DFT results

According to r²SCAN+rVV10, the reaction PH2* → PH* + H* (decomposition of an adsorbed fragment; the group's H moves to a surface C atom that is two bonds from its site) at two neighbouring top atoms (C-PH2 and bare C) on otherwise H-covered diamond(111) surface (simulation box cross-sectional area: 0.88 nm2) has a length of the newly formed H–C bond in the product of 1.11 Å.
According to HSE06, a Sr–S defect pair (Sr(Hf)–S(O)) in baddeleyite-type HfO2 (lowest-energy configuration for each charge state) (remark: not checked against measurements) has a formation energy relative to the unstrained crystal at -1.5% hydrostatic volume strain, defect charge 0 of 279 meV, a formation energy relative to the unstrained crystal at +1.5% hydrostatic volume strain, defect charge 0 of -294 meV, a change in defect formation energy at -2% biaxial strain in the (001) plane for charge state 0 of 816 meV, a change in defect formation energy at +2% biaxial strain in the (001) plane for charge state 0 of -798 meV, a formation energy relative to the unstrained crystal at -1% strain under [100] uniaxial stress, defect charge 0 of 116 meV and a formation energy relative to the unstrained crystal at +1% strain under [100] uniaxial stress, defect charge 0 of -129 meV.
According to harmonic transition-state theory on r²SCAN+rVV10//rev-vdW-DF2, the reaction CH3* → CH2* + H* on Si-terminated CoSi2(111) precovered with 5.4 CH3 per nm² (slab area 1.12 × 10⁻¹⁴ cm² per cell) (remark: the same calculation in rev-vdW-DF2 missed its lab check on clean surfaces' barriers; the surface itself rearranges; the layer rearranges into a lower form than its reference; counts from the reactant's rearranged layer) has a log10 k_fwd (s⁻¹) at 200 °C of 1.7, a log10 k_fwd (s⁻¹) at 300 °C of 3.7 and a log10 k_fwd (s⁻¹) at 400 °C of 5.0.
According to HSE06, Sc on Mg's site next to a vacancy of Mg in MgO [Fm-3m] (charge +1, spin 1, about C2v symmetry, nucleus: O with 5 Mg at 2.04 to 2.08 Å, 3.04 Å from the atom with the most spin, mean of 2 alike) (remark: HSE06, which gave the structure, may spread the hole too far) has a p-orbital spin population in the atom's PAW sphere of 0.098 electrons.
At the ωB97M-V//ωB97X-D3(BJ) level, the gas-phase proton-transfer reaction InH2Cl + H2 → InH3 + HCl (remark: this method missed its lab check on activation energies) shows an activation enthalpy ΔH‡ at 298 K for the singlet pathway from isolated reactants of 121.3 kJ/mol.
According to HSE06 ΔSCF on r²SCAN+rVV10 geometries, an Al atom (bonded to 3 N, and to O of the surface) of intact adsorbed Al(NMe2)3 on hydroxylated α-Al2O3(0001) (15.3 bridging OH/nm²) (adsorbate coverage of 0.73 per nm²) (remark: its lab check passed, but had no case like this) has a ΔEB(Al 2p3/2) relative to the substrate line of -0.08 eV.
At the r2SCAN level, an In atom (bonded to 6 O; to 5 O without the defect; 3.76 Å from the defect) at interstitial H (charge -1; as H on metal; nearest metals In at 1.8 Å, In at 2.2 Å, In at 2.8 Å, Ga at 3.6 Å and In at 3.6 Å) in amorphous indium gallium zinc oxide with an atomic ratio of In:Ga:Zn = 3:1:1 (remark: such values missed their lab check, which had only other elements; a learned potential made the glass; the structure isn't a minimum in HSE06; usually not the lowest form at this charge; includes a lasting rearrangement of the glass) shows a ¹¹⁵In quadrupolar coupling constant C_Q of -144 MHz and a quadrupole asymmetry parameter η of 0.34.
At the r²SCAN+rVV10 level, the removal of one surface atom as Si(g) on 4H-SiC(000-1) with one H per top C atom, after an uptake of 12.2 O nm⁻² (periodic surface cell, 0.98 nm² in area) (remark: not checked against measurements; a rebuilt layer, which a real surface needn't reach; an upper bound; on the hexagonally stacked one of this polytype's two terraces) shows an energy cost of removal at the easiest site found, with any ligands abstracted from the surface of 12.98 eV.
According to B3LYP-D4/C-PCM, the second saddle point along the aqueous acid-hydrolysis pathway for Si-N bond scission in Si(OH)3-N(CH3)SiH3 by H3O⁺ (SiCN cluster model) (3 further explicit waters, etchant at 1 mol/L, associative path; at this point: Si-N breaks and H transfer) has a Si–N_LG distance (LG: leaving group) of 2.579 Å and a magnitude of the imaginary wavenumber of 62 cm⁻¹.
According to HSE06 ΔSCF on r²SCAN+rVV10 geometries, a Cl atom (in Cl2HOV; bonded to V; one of 2 alike) of the adsorbed product of the step O-VCl3* + H2O → O-VCl2(OH)* + HCl (earlier: VCl4 binds at O-H and loses Cl as HCl) on OH-terminated α-cristobalite SiO2(101) bearing 4.9 single Si–OH groups per square nanometer (adsorbate coverage of 0.61 per nm²) (remark: not checked against measurements; the product may have lower forms) has a ΔBE(Cl 2p3/2) vs. Cl bonded to H in HCl(g) of -2.70 eV.
According to DD-RSH-CAM, Ag at the Al position (Ag(Al)) in luzonite-type Ga0.75Al0.25As (atomically ordered alloy) (remark: less sure for a partly filled d or f shell) has a (0/−1) thermodynamic transition level above the valence band edge of 0.47 eV, a (0/−1) thermodynamic transition level below the conduction band edge of 1.42 eV, a (−1/−2) thermodynamic transition level above the valence band edge of 0.81 eV and a (−1/−2) thermodynamic transition level below the conduction band edge of 1.08 eV.
According to LDA, polar o-ZrO2 co-doped on the cation sublattice with La (6.25%) and Nb (6.25%) (in-plane cell vectors of the polar phase's (001) plane scaled by -2% biaxial strain, own orientation of lowest energy, one special quasi-random Zr28La2Nb2O64 cell) (remark: not checked against measurements) has a shortest lattice parameter of the pseudocubic cell of 4.951 Å, an intermediate axis length of the pseudocubic unit cell of 5.126 Å and a longest pseudocubic lattice constant of 5.255 Å.